Simulation summary

When WMn2Ga [P4/mmm] is calculated with PBEsol+DMFT, the maximum dynamically screened moment of a d shell in the paramagnetic state is 0.506 Bohr magnetons, the maximum instantaneous local moment of a d shell is 1.982 Bohr magnetons and the quasiparticle mass renormalisation is 1.580.
When 1T-SnSe2 [P-3m1] (+3% biaxial strain in the (0001) plane, other dimensions held) is calculated with evGW0@r²SCAN, the calculated VBM–CBM gap is 1.33 eV. In experiments on SnSe2 (P-3m1), the band gap is 1.0 eV (n-type).
When In4BSb5 [No. 44] (+0.5% (001) biaxial strain) is calculated with hybrid DFT (HSE06), the strain energy Es is 0.376 meV atom⁻¹ and the average in-plane stress (tensile positive) is 0.385 GPa.
We ran DFT (PBEsol) on ZnCoBa2N [No. 123] and found that its lowest optical phonon frequency at Γ (imaginary shown as negative) is 32.66 cm⁻¹.
We ran hybrid DFT (HSE06) on Ga3YN4 [No. 160] and found that its E_form is -0.64 eV per atom.
We ran DFT (r2SCAN) on ZnMg3Se2Te2 [No. 5] and found that its calculated VBM–CBM gap is 2.64 eV.
We ran r²SCAN-L on Pd3CuZn2 [P4/mmm] and found that its calculated VBM–CBM gap is 0.00 eV.
We ran PBEsol+U+SOC on BaMnWO6 [P312] and found that its highest spin moment of any atom is 3.033 Bohr magnetons and its max. abs. orbital moment on a single atom is 0.025 Bohr magnetons.
We ran DFT (PBEsol) on B5N4As [No. 44] and found that its V/N is 7.2 A^3/atom.
When Ga2MgPdLa [No. 22] is calculated with hybrid DFT (HSE06), the D(E) averaged from about 0.2 eV below to about 0.2 eV above EF is 0.664 states/eV per atom.
When Al3NPAs [Imm2] (+1% uniaxial strain along [010]) is calculated with hybrid DFT (HSE06), the calculated direct band gap is 1.236 eV.
We ran DFT (r2SCAN) on Zn3SeTe2 [P3m1] and found that its lowest optical phonon frequency at Γ (imaginary shown as negative) is 40.57 cm⁻¹, its mean κ_lat (T = 300 K) is 10.34 W m⁻¹ K⁻¹, its phonon thermal conductivity κph in the plane normal to c at room temperature is 10.43 W m⁻¹ K⁻¹, its κL,c(300 K) is 10.14 W m⁻¹ K⁻¹ and its average κL at room temperature (isotopically pure) is 10.74 W m⁻¹ K⁻¹.
When TiHfMg2O6 [No. 146] is calculated with DFT (PBEsol), the aggregate shear-wave velocity VS is 3.942 km/s and the Debye temperature from elastic wave velocities is 592.9 K.
We ran HISS on La2SnPbO2 [P4mm] (remark: doubtful) and found that its D(E) averaged from about 0.4 eV below to about 0.4 eV above EF is 0.236 states/eV per atom.
We ran hybrid DFT (HSE06) on Li2PbGeS3Se [Cm] and found that its calculated VBM–CBM gap is 2.77 eV.
When CSi9 [No. 82] is calculated with PET-OMAD-S (machine-learned potential), the V/N is 17.5 A^3/atom.